Computed values

Q: What does r2SCAN+U give for trigonal Ni5W2O12 (space group P-31m, #162)?
A: The magnetic moment is 0.00 μ_B/atom.

Q: What does r2SCAN+rVV10 give for rhombohedral Ba2Pt (space group R-3m, #166)?
A: The magnetic moment is 0.00 μ_B/atom.

Task: estimate the DFT (r2SCAN) result for CaZn (space group Fd-3m).
Answer: magnetic moment 0.00 μ_B/atom

Task: estimate the DFT (r2SCAN) result for tetragonal RbFeF4 (space group P4/mmm, #123).
Answer: magnetic moment 0.00 μ_B/atom

Task: estimate the vdW-DF-cx result for rhombohedral MgPdBr6 (space group R3, #146).
Answer: magnetic moment 0.00 μ_B/atom

Task: estimate the DFT-PBE result for cubic Ba3Rh4Ge4 (space group I-43m, #217).
Answer: magnetic moment 0.00 μ_B/atom

Task: estimate the hybrid DFT (HSE06) result for orthorhombic Li2ZnO2 (space group Fdd2, #43).
Answer: magnetic moment 0.00 μ_B/atom

Task: estimate the r2SCAN+rVV10 result for LBO (LiB3O5) (space group Pna21, #33).
Answer: magnetic moment 0.00 μ_B/atom